Calculated properties

Calculations on hexagonal intermetallic URuAl [P-62m] (no spin) with r²SCAN yield a ρ_calc of 11.29 g/cm³, an atomisation energy per atom of 5.45 eV atom⁻¹ and a Fermi-level density of states of 1.799 per eV per atom.
With the learned potential PET-MAD, at its own relaxed structure and not DFT's, we obtain for IrPt2B2 [R-3m] a MLIP-relaxed volume of 12.11 Å3/atom, a MLFF-predicted E_form after MLFF relaxation of -0.203 eV atom⁻¹ and a ML-potential decomposition energy (negative if stable, all structures relaxed with the same potential) of 80 meV atom⁻¹.
Calculations on cubic protactinium telluride (PaTe) [Pm-3m] with r2SCAN+rVV10 (remark: the magnetic order is undecided) yield a largest local moment of 1.26 μ_B, a spontaneous magnetization of 0.34 T, a spin polarization ratio at the Fermi energy (absolute value) of 8 % and an energy advantage of parallel spin alignment over the best alternative arrangement of 2 meV per magnetic atom.
Calculations on rhombohedral rubidium indium oxide (RbInO2) [R-3m] with r²SCAN yield an average volume per atom of 15.5 Å3/atom.
Calculations on rhombohedral magnesium aluminum tantalum oxide (Mg2AlTaO6) [R3] with r²SCAN yield an enthalpy of formation of -3.12 eV atom⁻¹.
Calculations on monoclinic mercury beryllium fluoride (HgBe2F6) [C2/c] with HSE yield a computed direct gap Eg^dir of 5.33 eV.
Calculations on CaLaPd6 [P4/mmm] with BEEF-vdW yield an enthalpy of formation of -0.69 eV atom⁻¹.
With r2SCAN+rVV10, we obtain for the (001) surface of KMgP [P4/nmm] an ionization energy of 2.06 eV.
With VASP (PBEsol), we obtain for SnO grown at 610 °C (anion share 1) with Tl at a doping level of 10^18.3 cm⁻³ (remark: in holes, at the solubility limit) a base-10 logarithm of the doping limit per cm³ of 19.88.
Calculations on Ag2ZnI4 [I-4] with r²SCAN yield an enthalpy of formation of -0.48 eV atom⁻¹.
With r²SCAN, we obtain for rhombohedral MgB2H2F6 [R-3] a ρ_calc of 2.03 g/cm³, an E_compound − E_competing phases of 29 meV atom⁻¹ and an atomisation energy per atom of 4.71 eV atom⁻¹.
With r2SCAN+rVV10, we obtain for wurtzite beryllia [P63mc] a ρ_calc of 3.05 g/cm³, an E_compound − E_competing phases of -2988 meV atom⁻¹ and an atomisation energy per atom of 6.39 eV atom⁻¹. Measurements on BeO (P63mc) find a density of 3.01 g/cm³ (theoretical density) and a cohesive energy of 6.07 eV per atom.
With r²SCAN, we obtain for hexagonal intermetallic RaPdZn [P63/mmc] an average volume per atom of 28.1 Å3/atom.
Calculations on GaAs, doped with 10^19 cm⁻³ Zn, grown at 600 °C with anion share 0.5 and 10^−1 bar of hydrogen, annealed at 450 °C with our DFT code (r2SCAN) yield a log10 of the free hole concentration p in cm⁻³ of 19.00 and a supersaturation expressed as a chemical potential difference of -0.533 eV.
With r²SCAN, we obtain for trigonal niobium indium carbide (Nb2In2C) [P-3m1] an enthalpy of formation of -0.31 eV atom⁻¹.
Calculations on NiAs-type PtSn [P63/mmc] with r²SCAN yield a total magnetic moment per atom of 0.00 Bohr magnetons per atom.
With r²SCAN, we obtain for rhombohedral intermetallic Ca2NdNi4 [R-3m] an average volume per atom of 22.1 Å3/atom.
With our DFT code (r2SCAN), we obtain for GaAs grown at 1000 °C (anion share 0.3) with Be at a doping level of 10^19.15 cm⁻³ a log10 of the free hole concentration p in cm⁻³ of 19.15, a log10 of the compensating charge density in cm⁻³ of 12.41, a base-10 logarithm of the equilibrium solubility in cm⁻³ of 20.51 and a supersaturation expressed as a chemical potential difference of -0.752 eV.
Calculations on rhombohedral thallium lanthanum sulfide (TlLaS2) [R-3m] with HSE yield a computed direct gap Eg^dir of 3.20 eV.
With r2SCAN+rVV10, we obtain for zircon-type yttrium vanadate a ρ_calc of 4.28 g/cm³, an E_compound − E_competing phases of -194 meV atom⁻¹ and an atomisation energy per atom of 6.78 eV atom⁻¹. As measured, it has a density of 4.22 g/cm³ (298 K).
With r²SCAN, we obtain for hexagonal Nb5Ge3 a ρ_calc of 8.37 g/cm³, an E_compound − E_competing phases of 78 meV atom⁻¹, an atomisation energy per atom of 5.95 eV atom⁻¹ and a Fermi-level density of states of 0.54 per eV per atom. Measurements on Nb5Ge3 (W5Si3 type, I4/mcm) find a density of 8.55 g/cm³ (X-ray density).
Calculations on a (111) slab of cubic intermetallic SrCaPt [F-43m] with GGA-PBE yield a γ_surf of 0.49 J m-2.
Calculations on rhombohedral neodymium yttrium titanium oxide (Nd3YTi4O14) [R-3m] with HSE (remark: 4f levels left out) yield a computed band gap of 4.48 eV.
With PBE-D3(BJ), we obtain for cancrinite-type GaPO4 at 2 bar and 365 K a lattice energy relative to the quartz form of 10.3 kJ/mol per T.
With r2SCAN+rVV10, we obtain for tetragonal niobium rhenium oxide (NbReO6) [P4] an enthalpy of formation of -2.19 eV atom⁻¹.
With r²SCAN, we obtain for tetragonal neodymium rhodium antimonide (NdRh2Sb2) [P4/nmm] a ρ_calc of 9.22 g/cm³ and a Fermi-level density of states of 0.48 per eV per atom.
With our DFT code (r2SCAN, Freysoldt), we obtain for three-coordinate F with neighboring Ti and La in the polar phase of HfO2 (Δμ(O) = −2 eV) a thermal ionisation energy of the first trapped electron of 1.89 eV, a defect relaxation energy for the first captured electron of 0.853 eV and an Eb of 0.655 eV.
With r²SCAN, we obtain for monoclinic yttrium ruthenium silicide (YRuSi2) [P21/m] a total magnetic moment per atom of 0.00 Bohr magnetons per atom.
With our DFT code (PBEsol), we obtain for Si: the Si(001) surface with 2 O and 4 H added, and 2 Si removed, structure a87f78 an E − E_initial of -5.12 eV.
With r²SCAN, we obtain for EuSi2S2 [P-3m1] an enthalpy of formation of -1.10 eV atom⁻¹.
With r2SCAN+rVV10, we obtain for trigonal Cs2HfF6 (caesium hexafluorohafnate) [P-3m1] a ρ_calc of 5.48 g/cm³, an E_compound − E_competing phases of -40 meV atom⁻¹ and an atomisation energy per atom of 5.27 eV atom⁻¹.
With r²SCAN, we obtain for ThCr2Si2-type LaCo2Si2 [I4/mmm] an enthalpy of formation of -0.65 eV atom⁻¹.